Calculations on an N atom (in a molecule with no bond to the surface; bonded to H and 2 C) of intact adsorbed pyrrole on amorphous HfO₂ with 6.7 OH groups/nm² (surface coverage 0.84 nm⁻²) with PBEsol ΔSCF on r2SCAN+rVV10 geometries (remark: not checked against measurements; one small patch, and a learned potential made the glass) yield a core-level N 1s binding-energy shift (relative to N bonded to H and 2 C in gaseous pyrrole) of -1.05 eV.
With HSE06 on r2SCAN geometries, we obtain for an O atom (neighbours Ga at 1.86 Å (which has 3 O), Zn at 1.93 Å (4 O), In at 2.07 Å (6 O); 3.41 Å from the defect) at an O vacancy holding one H (charge 0; as H on metal; the missing O was bonded to 1 In, 1 Ga and 1 Zn; nearest metals Ga at 1.9 Å, Zn at 1.9 Å, In at 2.5 Å, Ga at 2.6 Å and In at 2.9 Å) in amorphous InGaZnO4 (remark: not checked against measurements; a learned potential made the glass; it may ionize in a larger cell; this form is never the stable one in HSE06) an isotropic ¹⁷O hyperfine coupling of -27.8 MHz, a principal ¹⁷O hyperfine value (smallest in size) of -14.6 MHz, a principal ¹⁷O hyperfine value (middle in size) of -15.2 MHz and a principal ¹⁷O hyperfine value (largest in size) of -53.6 MHz.
Calculations on the hydrogen interstitial complexed with a substitutional magnesium impurity at the boron site in c-BN (charge +1, spin 1/2, about Cs symmetry, nucleus: N with 3 B at 1.52 Å and 1 Mg at 1.86 Å, with the most spin) with DD-PBE0 on HSE06 geometries (remark: probably depends on the cell's size) yield an isotropic ¹⁴N hyperfine coupling a of 14.0 MHz, an axial ¹⁴N hyperfine coupling b (A∥ = a + 2b) of 18.1 MHz and a net spin on the atom (in its Voronoi cell) of 0.314 electrons.
With RPBE//rev-vdW-DF2, we obtain for the reaction CH3CH2CH2* → CH3CHCH2* + H* on Pt(111) (remark: not checked against measurements) a reaction energy (each species adsorbed separately) of -0.13 eV.
Calculations on a substitutional zinc impurity at the aluminum site complexed with a substitutional yttrium impurity at the aluminum site in corundum (Al₂O₃) (charge 0, spin 1/2, about C1 symmetry, nucleus: Y with 8 O at 2.07 to 3.04 Å, part of the defect, 4.19 Å from the atom with the most spin) with DD-PBE0 on HSE06 geometries (remark: the isotropic part lacks core polarization) yield an isotropic ⁸⁹Y hyperfine coupling a of -7.59 MHz and an axial ⁸⁹Y hyperfine coupling b (A∥ = a + 2b) of -2.24 MHz.
Calculations on I transfer from adsorbed CH₃CH₂I to the surface, leaving adsorbed C₂H₅, on Ir(111) already bearing 1.9 MeCp ligands per square nanometer (simulation cell of 1.61 nm² in the surface plane) with harmonic transition-state theory on optB88-vdW//rev-vdW-DF2 (remark: the same calculation in rev-vdW-DF2 missed its lab check on clean surfaces' barriers; further bonds break past the saddle) yield a log10 of the forward rate constant in s⁻¹ (200 °C) of 9.0, a log10 of the forward rate constant in s⁻¹ (300 °C) of 9.7, a log10 of the forward rate constant in s⁻¹ (400 °C) of 10.1 and a log10 of the backward rate constant in s⁻¹ (300 °C, per site at unit coverages) of -0.7.
With ωB97M-V/C-PCM//B3LYP-D4, we obtain for F⁻-induced scission of the Si-Br bond of the halogen-etched Si model cluster Si(SiH₃)₃-Br in water (no extra explicit H2O, [etchant] = 1 M, direct route, no adduct) (remark: this method missed its lab check; the change with temperature is unreliable; rough, as its top isn't a saddle; with so few waters the barrier may be far off) a log10 of the Eyring rate per bond in s⁻¹ (80 °C, 1 mol/L of etchant) of 9.2.
With RPBE on r2SCAN geometries, we obtain for K on Al's site in Ru2Al3 (I4/mmm) (the lowest of the inequivalent sites, rich limits set by the pure elements or spontaneous vacancies, ignoring other compounds) (remark: not checked against measurements) a solution energy (Ru-rich, K from bulk K) of 5.58 eV and a solution energy (Al-rich, K from bulk K) of 6.70 eV.
With HSE06 ΔSCF on r2SCAN+rVV10 geometries, we obtain for a surface Zr atom (bonded to 6 O, and to N of the adsorbate; 1.1 Å below the adsorbate-free surface's top heavy atom) beside the adsorbed product of the step O-H* + Ta(NMe2)5 → O-Ta(NMe2)4* + HNMe2 on (001)-oriented monoclinic ZrO₂ after surface hydroxylation (7.5 × 10¹⁴ OH/cm² in bridging sites) (surface coverage 0.93 nm⁻²) (remark: its lab check passed, but had no case like this; the product may have lower forms; less sure for a transition metal in a compound) a core-level Zr 3d5/2 binding-energy shift (relative to the substrate's own line) of 0.06 eV.
Calculations on the second intermediate in the aqueous cleavage of the Si-O bond of Si-OH at a corner of the cube Si8O12, whose other corners bear H (a cluster model of SiO2) by water (3 further explicit waters, in pure water, associative path; at this point: adduct) with B3LYP-D4/C-PCM yield a Si-O distance (bond to the leaving group) of 1.681 Å.
Calculations on the aqueous cleavage of the Zn-O bond of Zn(OH)(H2O)2-OIn(OH)2(H2O) (a cluster model of an oxide of In, Ga, Zn or Sn, such as IGZO or ITO) by HF with H3O⁺ (3 further explicit waters, etchant at 1 mol/L, its parts already together, an alternative to the lowest path found, a path on which the metal first binds the new group) with LC-ωPBE-D3(BJ)/SMD//B3LYP-D4 (remark: this method missed its lab check; the metal has fewer neighbors than in many solids, so may react far more easily than its film; the metal may hold too few waters; ωB97M-V's barriers on metals are below measured ones; forms with a further bridge, which can be much lower, were left out) yield a Gibbs energy barrier at 25 °C (largest rise from the reactants or any minimum reached first) of 26.2 kJ/mol.
Calculations on an O atom (neighbours Ga at 1.81 Å (which has 4 O), Ga at 1.82 Å (4 O), Zn at 2.03 Å (5 O)) in amorphous indium gallium zinc oxide with an atomic ratio of In:Ga:Zn = 1:4:1 (defect-free quenched configuration #3, spectral broadening 1 eV, measured ZnO peak used as the energy calibration standard) with LAK with a full core hole on r2SCAN geometries (remark: not checked against measurements; a learned potential made the glass) yield a peak cross-section of the O K-edge absorption (1st of 3 peaks) of 1.15 Mb, a peak cross-section of the O K-edge absorption (2nd of 3 peaks) of 0.65 Mb and a peak cross-section of the O K-edge absorption (3rd of 3 peaks) of 0.44 Mb.
Calculations on a substitutional carbon impurity at the oxygen site complexed with a substitutional carbon impurity at the oxygen site in α-quartz SiO₂ (most stable configuration of each charge state) with HSE06 (remark: the supercell may bias an open shell's anisotropy; depends on the cell's size; not checked against measurements) yield a lowest principal value of the elastic dipole (positive if it expands the crystal) (charge -1, Fermi level at the valence band top) of -10.6 eV, a middle principal value of the elastic dipole (positive if it expands the crystal) (charge -1, Fermi level at the valence band top) of -1.3 eV and a highest principal value of the elastic dipole (positive if it expands the crystal) (charge -1, Fermi level at the valence band top) of 2.8 eV.
Calculations on aqueous [WOF(OH)₂(H₂O)₂] + e⁻ = [WF(OH)₄(H₂O)]⁻ with LC-ωPBE-D3(BJ)/SMD//B3LYP-D4 with no outer waters and a literature proton hydration energy (remark: the same calculation in ωB97M-V/SMD missed its lab check; the method's mean absolute error on like measurements is 0.44 V) yield a standard reduction potential vs SHE of -1.26 V.
Calculations on nitrogen vacancy near the a-Al₂O₃/a-Si₃N₄ interface (interface 2, depth 3.1 Å into a-Si₃N₄, 3 silicon neighbors) with HSE06 (remark: one site in one model; the glass itself may hold the carrier; not converged with the cell's size; this method missed its lab check) yield a transition level above valence band of amorphous Si3N4 (+3/+1) of 0.18 eV, a transition level below conduction band of amorphous Si3N4 (+3/+1) of 4.27 eV, a transition level above valence band of amorphous Al2O3 (+3/+1) of 2.31 eV and a transition level below conduction band of amorphous Al2O3 (+3/+1) of 3.13 eV.
With r2SCAN+rVV10//rev-vdW-DF2, we obtain for AlI₃ adspecies on the Al termination of Ni₂Al₃(101̄1) (remark: the same calculation in rev-vdW-DF2 missed its lab check; some starts fell apart, so it may be short-lived) an adsorption energy (negative if bound) of -3.02 eV and a formation energy (against Al(s), HI(g) and H2(g)) of -5.86 eV.
With PBEsol, we obtain for the antipolar Pbca phase of Hf₀.₅Zr₀.₅O₂ with Lu substituted on 6.25% of the cation sites and 1.56% of the O sites vacant for charge compensation (polar-phase (111) in-plane lattice, ε∥ = 0%, this phase in its lowest-energy epitaxial orientation, single quasirandom Hf₁₅Zr₁₅Lu₂O₆₃ supercell) (remark: not checked against measurements) a shortest edge of the pseudocubic cell of 5.022 Å, a middle edge of the pseudocubic cell of 5.086 Å and a longest edge of the pseudocubic cell of 5.239 Å.
Calculations on the etch step SF6(g) → 2 F (each on 2 Sr) + SF4 (on 1 Sr), where the SF4 is held only through its F, with no bond from its S to the surface (SF6 breaking its S-F bond) on adsorbate-free, SrO-terminated (001) slab of tetragonal SrTiO₃ (lateral cell area of 1.21 nm²) with r2SCAN+rVV10 (remark: not checked against measurements; a spin crossing wasn't calculated) yield an activation barrier (from the adsorbed state) of 0.54 eV, a transition-state energy (relative to the separated reactants) of 0.27 eV, a reverse barrier of 1.00 eV and an overall barrier (largest rise from any state to a later one) of 0.54 eV.
With HSE06, we obtain for the tungsten interstitial in GaAs (charge +2, spin 1, about C3v symmetry, nucleus: Ga with 4 As at 2.44 to 2.48 Å, 4.72 Å from the atom with the most spin, mean of 6 alike) a net spin on the atom (in its Voronoi cell) of 0.004 electrons, a net s spin on the atom (in its PAW sphere) of 0.001 electrons and a net p spin on the atom (in its PAW sphere) of 0.003 electrons.
With HSE06 on r2SCAN geometries, we obtain for MgZnO2 (Pmc21) with Si on 12.5% of the Zn sites (2.6×10²¹ cm⁻³) (ordered alloy, periodic array of neutral dopants, at the undoped r2SCAN lattice, site symmetry m, no spin-orbit coupling) (remark: not checked against measurements; the host is distorted throughout the cell; one dopant per cell can't show mixed charge states) a number of free carriers per dopant in the host's bands of 0.00.
With r2SCAN-D4//ωB97X-D3(BJ), we obtain for the gas-phase dissociative ionization e⁻ + MoCl5(NiPr2) → MoCl4(NiPr2)⁺ + Cl + 2 e⁻ (remark: not checked against measurements) a thermochemical threshold energy at 0 K of 9.02 eV.
Calculations on the etch step *Ga + *OH + HF(g) + HF(g) → *Ga-F + HF(g) + H2O(g) (HF turning OH into H2O, with a second HF as the proton's relay) on GaN(0001) with 75% of the surface Ga atoms terminated by OH and 25% by H₂O (lateral cell area of 1.05 nm²) with r2SCAN+rVV10 (remark: the polar slab has an unscreened field; the saddle covers only a later part of the step; the saddle may be that of another motion; the surface is metastable, as it has a lower form) yield a zero-point correction to the activation barrier (from an intermediate) of 0.01 eV and a zero-point correction to the transition-state energy (relative to the separated reactants) of 0.18 eV.
Calculations on a Ga atom (bonded to 5 O; 3.85 Å from the defect) at an O vacancy (charge 0; the missing O was bonded to 3 In and 1 Ga; nearest metals In at 1.7 Å, Ga at 2.1 Å, In at 2.3 Å, In at 2.4 Å and Ga at 3.0 Å) in amorphous ternary oxide containing indium and gallium in a mole ratio of 1 to 2 with HSE06 on r2SCAN geometries (remark: such values missed their lab check; a learned potential made the glass) yield a quadrupole coupling C_Q of ⁷¹Ga of 17.1 MHz.
With dielectric-dependent r2SCAN hybrid on r2SCAN geometries, we obtain for Ge on Sb's site at the Sb core of the 90° Shockley partial in GaSb (F-43m) (Burgers vector 1/6⟨112⟩, line along ⟨110⟩, glide plane (111), core structure: glide set, with the double-period reconstruction, one defect per 17.3 Å of line) (remark: the same calculation in r2SCAN missed its lab check in Si; includes the potential of a charged line, which depends on the cell; an electronic state is unsure) a binding energy to the dislocation (positive if they attract, charge -1) of 0.44 eV.
With transition-state theory on rev-vdW-DF2//r2SCAN+rVV10, we obtain for the etch step CF3I(g) → CF3 (on 1 O and 1 Ti) + I (on 1 Ti) (CF3I breaking its C-I bond) on clean anatase TiO₂(101) surface (periodic slab with a lateral area of 1.16 nm²) (remark: not checked against measurements) a log10 of the rate of crossing the barrier in s⁻¹ (from the gas at 1 Torr, per free site, 25 °C) of -26.4, a log10 of the rate of crossing the barrier in s⁻¹ (from the gas at 1 Torr, per free site, 250 °C) of -14.4, a log10 of the rate of crossing the barrier in s⁻¹ (from the gas at 1 Torr, per free site, 600 °C) of -7.8, a log10 of the rate constant of crossing the barrier in s⁻¹ (from the adsorbed state, 25 °C) of -21.4, a log10 of the rate constant of crossing the barrier in s⁻¹ (from the adsorbed state, 250 °C) of -6.6 and a log10 of the rate constant of crossing the barrier in s⁻¹ (from the adsorbed state, 600 °C) of 1.4.
Calculations on an In atom (neighbours O at 2.08, 2.08, 2.14, 2.18 and 2.29 Å; nearest metal In at 3.11 Å; 3.27 Å from the defect) at an O vacancy with one H 3.2 Å away (charge 0; as H on metal; the missing O was bonded to 4 In; the metals nearest to the vacant site are In at 1.9 Å, In at 2.0 Å, In at 2.4 Å, In at 3.8 Å and In at 3.8 Å) in amorphous ternary oxide containing indium and gallium in a mole ratio of 3 to 1 with r2SCAN (remark: not checked against measurements; a learned potential made the glass; it may ionize in a larger cell; this method's Ga and In couplings were 30 to 70% too small in two measured radicals; the isotropic part lacks core polarization; this form is never the stable one in HSE06) yield an isotropic ¹¹⁵In hyperfine coupling of 178 MHz, a principal ¹¹⁵In hyperfine value (smallest in size) of 174 MHz, a principal ¹¹⁵In hyperfine value (middle in size) of 175 MHz and a principal ¹¹⁵In hyperfine value (largest in size) of 187 MHz.
With ωB97X-D3(BJ), we obtain for the reactant complex of the gas-phase abstraction Ru(cymene)(tmm) + CH3 → Ru(cyclo[C(CH(CH2)(CH3))CHCHC(CH3)CHCH])(tmm) + CH4 (doublet; cymene: p-cymene, tmm: trimethylenemethane) a C-H distance (bond that the reaction breaks) of 1.10 Å, a C-H Mayer bond order (bond that the reaction breaks) of 0.96, a C-H distance (bond that the reaction forms) of 3.81 Å and a C-H Mayer bond order (bond that the reaction forms) of 0.00.
Calculations on the aqueous conversion of [Ni(C3H4N2)2(OH)(H2O)3]⁺ (octahedral, triplet, ligand bound by 2 ring N, protonated at ring N ×2) to [Ni(C3H3N2)(C3H4N2)(H2O)4]⁺ (octahedral, triplet, ligand bound by 2 ring N, protonated at ring N) (balanced by liquid water; ligand, in any protonation state: pyrazole) with ωB97M-V/SMD//B3LYP-D4 with 12 explicit outer waters and a learned potential's vibrations (remark: not checked against measurements; unsure by about 10 kJ/mol) yield a standard Gibbs energy change at 25 °C of 13.0 kJ/mol.
Calculations on an adsorbed In monomer on the p(2×2) buckled-dimer phase of clean Si(100) with rev-vdW-DF2 (remark: the same calculation in r2SCAN+rVV10 missed its lab check on metal adatoms) yield an adsorption energy from the free atom (negative if bound) of -2.584 eV.
Calculations on a Ga atom (bonded to 4 O; 3.05 Å from the defect) at an O vacancy holding two H (charge 0; as two H on metals; the missing O was bonded to 2 Ga and 1 Zn; nearest metals Ga at 1.7 Å, Zn at 1.8 Å, Ga at 2.1 Å, Ga at 3.0 Å and Ga at 3.3 Å) in amorphous ternary oxide containing gallium and zinc in a mole ratio of 2 to 1 with HSE06 on r2SCAN geometries (remark: such values missed their lab check; a learned potential made the glass) yield a quadrupole coupling C_Q of ⁷¹Ga of -22.3 MHz.
With r2SCAN, we obtain for an O atom (bonded to 1 In and 2 Ga; 3.16 Å from the defect) at an O vacancy holding one H (charge +1; as H on metal; the missing O was bonded to 1 In, 2 Ga and 1 Zn; nearest metals Ga at 2.0 Å, Zn at 2.1 Å, In at 2.3 Å, Ga at 2.4 Å and Ga at 3.4 Å) in amorphous In-Ga-Zn oxide (In:Ga:Zn = 2:3:1) (remark: such values missed their lab check; a learned potential made the glass; includes a lasting rearrangement of the glass) a quadrupole coupling C_Q of ¹⁷O of 5.37 MHz and a field-gradient asymmetry η of 0.63.
Calculations on the aqueous conversion of [Ce(C5H7O2)2(H2O)4]⁺ (square antiprismatic, doublet, ligand bound by 4 carbonyl O) to [Ce(C5H7O2)2(H2O)3]⁺ (capped octahedral, doublet, ligand bound by 4 carbonyl O) (balanced by liquid water; ligand, in any protonation state: acetylacetonate) with PBE0-D3(BJ)/SMD//B3LYP-D4 with no outer waters (remark: not checked against measurements) yield a standard Gibbs energy change at 25 °C of 0.4 kJ/mol.